{"formula": "gallium nitride (GaN)", "case": "P interstitial, charge-neutral, 1 unpaired spin", "xc": "HSE06", "remark": "from a small supercell, whose images affect the defect strongly", "on-site force constant of P along the softest direction [eV/Å²]": 3.5, "on-site IFC of P (intermediate axis) [eV/Å²]": 30.5, "on-site spring constant k_max of phosphorus in the direction of greatest stiffness [eV/Å²]": 46.4}